Compound	Symmetry	System	Method	Average DOS within approximately ±0.4 eV of the Fermi level [states/eV per atom]
MgPt5P	P4/mmm	Sb substituting for P, 1 in 4	PBEsol	0.431
BaRuIn<sub>3</sub>	#221	-	r²SCAN+SOC	0.507
MoCuAl<sub>4</sub>	#139	cadmium substitutional on aluminum (Cd<sub>Al</sub>), 1-in-16 replacement	PBEsol	0.175
tungsten monoboride	#15	sulfur substitutional on boron (S<sub>B</sub>), 1-in-14 replacement	r²SCAN+SOC	0.357